Calculated properties

- Ru2YGe2 (101) surface [I4/mmm], a half-occupied layer of Y termination above Ru: r2SCAN surface energy 2.1 J/m²
- Lu2SiO5 [P21/c], (001) surface, ending in O over half a plane of Lu2Si2O2, O, O and O: r2SCAN surface energy 1.1 J/m²
- IrLa2NaO6 (11-3) surface [P21/c], O termination above 2 O: r2SCAN surface energy 1.1 J/m²
- TiGeSi (001) surface [Cmcm], a half-occupied layer of TiGeSi termination above TiGeSi: r2SCAN surface energy 1.5 J/m²
- ZnPd2Mg8 (010) surface [C2/m], ZnPd2Mg8 termination above ZnPd2Mg8: r2SCAN surface energy 0.9 J/m²
- CaAl2Si2-type Cd2BaAs2 (10-12) surface, a half-occupied layer of Ba termination above Cd: r2SCAN+rVV10 surface energy 0.7 J/m²
- ZrY5N6 (131) surface [C2/m], N termination above Y5ZrN4: r2SCAN surface energy 1.2 J/m²
- In5PdLa (112) surface [P4/mmm], 2 In termination above LaPdIn: r2SCAN surface energy 0.7 J/m²
- Mo2PrTlO8 (201) surface [P4/nnc], O (out of Mo2O2) termination above O, a half-occupied layer of Mo2O2, O, TlPrO2, O, O, Mo2O (out of Mo2O2) and O: r2SCAN surface energy 0.4 J/m²
- β-Zr (110) surface [Im-3m], Zr termination above Zr: r2SCAN surface energy 1.6 J/m² [experiment: Zr (α (hcp), P63/mmc): mean surface energy 1.9 J/m²]
- GaLiNa2As2 (110) surface [Cmce], Na termination above As and Li: r2SCAN surface energy 0.6 J/m²
- Pt2BaSi2 (110) surface [C2/c], Ba termination above Si: r2SCAN surface energy 0.9 J/m²
- FeTb7I12 (11-20) surface [R-3], I termination above I: r2SCAN+rVV10 surface energy 0.2 J/m²
- Pt2Mg2Ba (103) surface [I4/mmm], Mg termination above Pt: r2SCAN surface energy 0.8 J/m²
- C4H20MnN4O18V6 (01-1) surface [P-1], H (out of O2H2) termination above a half-occupied layer of H, COH (out of C2OH2), a half-occupied layer of H, 2 N, CH (out of C2OH2), a half-occupied layer of H, VO2, H, O2H (out of O2H2) and O: r2SCAN+U+rVV10 surface energy 0.3 J/m²
- NiSO4 (110) surface [Cmcm], O termination above S and 2 O: r2SCAN+U surface energy 0.9 J/m²